Calculated properties

C2H6Cl2SO (P21), at 4 GPa by PET-MAD-S 1.6+D3(BJ) (machine-learned potential) (remark: without LO-TO splitting) -> maximum zone-center phonon frequency (no LO-TO splitting) 3240 cm-1
Co$_{6}$PtNi (C2/m, #12) by PET-OMat-S (machine-learned potential) (remark: without LO-TO splitting) -> maximum zone-center phonon frequency (no LO-TO splitting) 243 cm-1